First-principles data

formula; case; method; remark; O K-edge XANES peak height (absolute cross section, peak 1 of 2) [Mb]; peak absorption cross section at the oxygen K edge (2nd peak out of 2) [Mb]
amorphous In-Ga mixed oxide with a molar In-to-Ga ratio of 1:1; O atom (neighbours Ga at 1.94 Å (which has 4 O), Ga at 1.95 Å (4 O), Ga at 2.17 Å (5 O), In at 2.25 Å (5 O)), pristine, quenched model 8, 1 eV broadening, energies calibrated against the measured ZnO peak; r2SCAN with half a core hole; "not checked against measurements; a learned potential made the glass"; 1.52; 1.14